Calculated properties

## Li3Ge (R3m)
r²SCAN results
width of the hyperbolic range of photon energy: 0.28 eV
chroma C*: 18
lightness L*: 68
redness a*: 12
yellowness b*: 14
least plasma energy over polarisations: 1.45 eV

## NaLiPd intermetallic (Pnma)
r²SCAN results
width of the hyperbolic range of photon energy: 0.00 eV
chroma C*: 8
lightness L*: 78
redness a*: 4
yellowness b*: 7
least plasma energy over polarisations: 1.91 eV

## indium telluride (InTe2) (P-3m1)
r²SCAN results
width of the hyperbolic range of photon energy: 0.00 eV
chroma C*: 6
lightness L*: 82
redness a*: -2
yellowness b*: -6
least plasma energy over polarisations: 5.06 eV

## full-Heusler LuNi2Sn
r2SCAN+rVV10 results
width of the hyperbolic range of photon energy: 0.00 eV
chroma C*: 14
lightness L*: 76
redness a*: 5
yellowness b*: 12
least plasma energy over polarisations: 4.07 eV

## Zr5Al3 intermetallic (P6_3/mcm)
r²SCAN results
width of the hyperbolic range of photon energy: 0.00 eV
chroma C*: 10
lightness L*: 82
redness a*: -2
yellowness b*: 10
least plasma energy over polarisations: 2.10 eV

## Y2InSi2 (P4/mbm)
r²SCAN results
width of the hyperbolic range of photon energy: 0.00 eV
chroma C*: 4
lightness L*: 77
redness a*: 3
yellowness b*: -2
least plasma energy over polarisations: 3.53 eV

## YCu2 intermetallic (P6/mmm)
r²SCAN results
width of the hyperbolic range of photon energy: 0.00 eV
chroma C*: 27
lightness L*: 87
redness a*: 2
yellowness b*: 27
least plasma energy over polarisations: 4.57 eV

## BaIn2 (Imma)
r²SCAN results
width of the hyperbolic range of photon energy: 0.00 eV
chroma C*: 2
lightness L*: 82
redness a*: 0.00
yellowness b*: -2
least plasma energy over polarisations: 1.79 eV

## barium zinc selenide (Ba2Zn3Se) (R-3m)
r2SCAN+rVV10 results
width of the hyperbolic range of photon energy: 1.23 eV
chroma C*: 16
lightness L*: 73
redness a*: -4
yellowness b*: 16
least plasma energy over polarisations: 0.36 eV

## Ba5Cu42P10 (P4/mmm)
r²SCAN results
width of the hyperbolic range of photon energy: 0.00 eV
chroma C*: 7
lightness L*: 75
redness a*: 0.00
yellowness b*: 7
least plasma energy over polarisations: 2.56 eV

## PtCuIn3Sn intermetallic (R3m)
r2SCAN+rVV10 results
width of the hyperbolic range of photon energy: 0.00 eV
chroma C*: 8
lightness L*: 82
redness a*: -1
yellowness b*: -8
least plasma energy over polarisations: 6.55 eV

## RbC4H (R-3m)
r2SCAN+rVV10 results
width of the hyperbolic range of photon energy: 0.17 eV
chroma C*: 1
lightness L*: 42
redness a*: 1
yellowness b*: 0.00
share of sunlight that a flat surface absorbs: 85 %

## ScGeSi (Cmcm)
r²SCAN results
width of the hyperbolic range of photon energy: 0.00 eV
chroma C*: 3
lightness L*: 78
redness a*: 3
yellowness b*: 0.00
least plasma energy over polarisations: 4.39 eV

## SrCuGa intermetallic (P-6m2)
r²SCAN results
width of the hyperbolic range of photon energy: 0.00 eV
chroma C*: 3
lightness L*: 84
redness a*: 0.00
yellowness b*: 3
least plasma energy over polarisations: 5.29 eV

## zirconium platinum phosphide (ZrPtP) (P-6m2)
r²SCAN results
width of the hyperbolic range of photon energy: 0.00 eV
chroma C*: 1
lightness L*: 74
redness a*: 1
yellowness b*: 1
least plasma energy over polarisations: 3.97 eV

## BaTlSn4 (P6/mmm)
r2SCAN+rVV10 results
width of the hyperbolic range of photon energy: 0.00 eV
chroma C*: 1
lightness L*: 86
redness a*: 0.00
yellowness b*: -1
least plasma energy over polarisations: 4.04 eV